Computed values

When Al₂AuPdSr (space group P4/nmm, no. 129) is calculated with r2SCAN meta-GGA, the field gradient Vzz (Sr) is 1.68 ×10²¹ V/m², the field gradient's asymmetry (Sr) is 0.00, the quadrupole coupling size (Sr) is 12.4 MHz, the highest NQR line (Sr) is 2.07 MHz, the field gradient Vzz (Pd) is -0.54 ×10²¹ V/m² and the field gradient's asymmetry (Pd) is 0.00.
We ran r²SCAN+rVV10 on Rb₄HCl₃ (space group Cmmm, no. 65) and found that its field gradient Vzz (H) is -0.006 ×10²¹ V/m², its field gradient's asymmetry (H) is 0.30, its quadrupole coupling size (H) is 0.0004 MHz and its highest NQR line (H) is 0.0003 MHz.
We ran r2SCAN meta-GGA on Al₂PtNiTi₂ (space group P6̄m2, no. 187) and found that its field gradient Vzz (Ti) is -3.80 ×10²¹ V/m², its field gradient's asymmetry (Ti) is 0.01, its quadrupole coupling size (Ti) is 22.7 MHz, its highest NQR line (Ti) is 4.87 MHz, its field gradient Vzz (Ni) is 1.71 ×10²¹ V/m² and its field gradient's asymmetry (Ni) is 0.01.
When Al₅Ag₃La₂ (space group Ibam, no. 72) is calculated with r2SCAN meta-GGA, the field gradient Vzz (La) is 5.98 ×10²¹ V/m², the field gradient's asymmetry (La) is 0.05, the quadrupole coupling size (La) is 29.8 MHz and the highest NQR line (La) is 6.39 MHz.
We ran r²SCAN+U on Mn₂YSr₂O₇ (space group P2₁/m, no. 11) and found that its field gradient Vzz (Y) is -8.87 ×10²¹ V/m² and its field gradient's asymmetry (Y) is 0.77.
When Ti6Ir5Zn (space group C2/m) is calculated with r2SCAN meta-GGA, the field gradient Vzz (Zn) is 1.67 ×10²¹ V/m², the field gradient's asymmetry (Zn) is 0.07, the quadrupole coupling size (Zn) is 4.92 MHz and the highest NQR line (Zn) is 1.47 MHz.
When Sn₂Ru₂SrB (space group P4/mmm, no. 123) is calculated with r2SCAN meta-GGA, the field gradient Vzz (Sr) is -1.79 ×10²¹ V/m², the field gradient's asymmetry (Sr) is 0.00, the quadrupole coupling size (Sr) is 13.2 MHz, the highest NQR line (Sr) is 2.20 MHz, the field gradient Vzz (Ru) is 4.41 ×10²¹ V/m² and the field gradient's asymmetry (Ru) is 0.51.
We ran r2SCAN meta-GGA on AlGaAu₂Eu (space group P4/nmm, no. 129) and found that its field gradient Vzz (Eu) is 4.56 ×10²¹ V/m², its field gradient's asymmetry (Eu) is 0.01, its quadrupole coupling size (Eu) is 99.6 MHz, its highest NQR line (Eu) is 29.9 MHz, its field gradient Vzz (Ga) is -0.64 ×10²¹ V/m² and its field gradient's asymmetry (Ga) is 0.09.
When Ga₂Au₅Ag (space group Immm, no. 71) is calculated with r2SCAN meta-GGA, the field gradient Vzz (Ag) is 3.73 ×10²¹ V/m², the field gradient's asymmetry (Ag) is 0.38, the field gradient Vzz (Ga) is 9.23 ×10²¹ V/m², the field gradient's asymmetry (Ga) is 0.20, the quadrupole coupling size (Ga) is 38.2 MHz and the highest NQR line (Ga) is 19.2 MHz.
We ran r2SCAN meta-GGA on β-trigermanium tetranitride (space group P6₃/m, no. 176) and found that its field gradient Vzz (Ge) is 2.61 ×10²¹ V/m², its field gradient's asymmetry (Ge) is 0.48, its quadrupole coupling size (Ge) is 12.4 MHz and its highest NQR line (Ge) is 2.03 MHz.
We ran r2SCAN meta-GGA on GaCa₂Ge₃ (space group Fmmm, no. 69) and found that its field gradient Vzz (Ga) is -4.35 ×10²¹ V/m², its field gradient's asymmetry (Ga) is 0.07, its quadrupole coupling size (Ga) is 18.0 MHz and its highest NQR line (Ga) is 9.01 MHz.
We ran r2SCAN meta-GGA on Ag₄PdLa (space group F4̄3m, no. 216) and found that its field gradient Vzz (La) is 0.00 ×10²¹ V/m², its field gradient Vzz (Pd) is 0.00 ×10²¹ V/m², its field gradient Vzz (Ag) is -8.32 ×10²¹ V/m² and its field gradient's asymmetry (Ag) is 0.00.
When VTiLa₂N₅ (space group Cmc2₁, no. 36) is calculated with r2SCAN meta-GGA, the field gradient Vzz (Ti) is 4.42 ×10²¹ V/m², the field gradient's asymmetry (Ti) is 0.80, the quadrupole coupling size (Ti) is 26.4 MHz, the highest NQR line (Ti) is 5.28 MHz, the field gradient Vzz (V) is -4.28 ×10²¹ V/m² and the field gradient's asymmetry (V) is 0.80.
When AlPd₈Ta₂ (space group Immm, no. 71) is calculated with r2SCAN meta-GGA, the field gradient Vzz (Ta) is -13.5 ×10²¹ V/m², the field gradient's asymmetry (Ta) is 0.61, the quadrupole coupling size (Ta) is 1034 MHz, the highest NQR line (Ta) is 213 MHz, the field gradient Vzz (Al) is 1.78 ×10²¹ V/m² and the field gradient's asymmetry (Al) is 0.88.
We ran r2SCAN meta-GGA on Pt₈B₂P (space group C2/m, no. 12) and found that its field gradient Vzz (B) is -0.57 ×10²¹ V/m², its field gradient's asymmetry (B) is 0.94, its quadrupole coupling size (B) is 0.560 MHz, its highest NQR line (B) is 0.319 MHz, its field gradient Vzz (P) is 4.29 ×10²¹ V/m² and its field gradient's asymmetry (P) is 0.30.
We ran r2SCAN meta-GGA on Pd₂CaSrAs₂ (space group P3̄m1, no. 164) and found that its field gradient Vzz (Sr) is -2.09 ×10²¹ V/m², its field gradient's asymmetry (Sr) is 0.00, its quadrupole coupling size (Sr) is 15.4 MHz, its highest NQR line (Sr) is 2.57 MHz, its field gradient Vzz (Ca) is -0.46 ×10²¹ V/m² and its field gradient's asymmetry (Ca) is 0.00.